Calculated properties

| Compound | System | Method | Remark | Harmonic vibrational frequency [cm⁻¹] |
|---|---|---|---|---|
| α-cristobalite SiO₂(101) surface with 4.9 single silanol groups per nm² | band of the O-H stretch of OH bonded to Hf and Si (one mode per cell) at the reacting site after the step O-H* + Hf(OMe)4 → O-Hf(OMe)3* + MeOH, 1.6 nm² surface cell | DFT (PBEsol) | such values missed their lab check in r2SCAN+rVV10; the product may have lower forms | 3463 |